Sn(NMe2)4 adsorbed on bare NiAl(110), molecular adsorbate, areal density 1.08 nm⁻² / r2SCAN+rVV10 (remark: partly dissociated, with a bond stretched by over 18%) / shortest Sn(adsorbate)-Ni(surface) bond length 2.48 Å / shortest N(adsorbate)-Al(surface) bond length 1.98 Å / largest change in Sn–N bond distance upon adsorption 0.420 Å / largest change in C–N bond distance upon adsorption 0.023 Å / largest change in C–H bond distance upon adsorption -0.015 Å